Simulation summary

Ga dangling bond back-bonded to three N atoms near the interface of SiO2 on the polar faces of Al0.25Ga0.75N, 0.6 Å into the Al0.25Ga0.75N from interface 1, the metal face, (0001), of Al0.25Ga0.75N against SiO2, total charge 0, reaction: among the atoms of Ga• + NH3, a step that breaks N-H and forms Ga-H
functional: HISS
remark: one path at one site in one model; a more direct path may be much lower; not checked against measurements
ETS relative to neutral DB + NH3(g): 0.20 eV